Formula, Theory, Remark, "Shortest Co–S bond length, charge state +1 [Å]", Bader charge of the Co atom in charge state +1 [e], net magnetic moment from spin at q = 0 [μ_B], "Shortest Co–S bond length, charge state 0 [Å]", Bader charge of the Co atom in charge state 0 [e], net magnetic moment from spin at q = -1 [μ_B]
vacancy–substitutional complex V_S–Co_Mo in a freestanding 2H-MoS2 sheet, HSE06 hybrid DFT, "such sites, shapes and spins missed their lab check", 2.20, 0.56, 1, 2.20, 0.59, 0.0